Calculated properties

Calculations on a neutral Te-on-Sn antisite (site 2 of 2) in Pt1 S3 Sn1 Te1 [#8] (24-atom cell) with rVV10 yield a N(E) within ~0.4 eV of EF of 0.222 states/eV per atom.
With PBEsol, we obtain for a neutral C-site vacancy (next to 1 Ge and 3 Sn) in ordered Sn₀.₅Ge₁.₅C [#156] (24-atom cell) a N(E) within ~0.4 eV of EF of 0.220 states/eV per atom.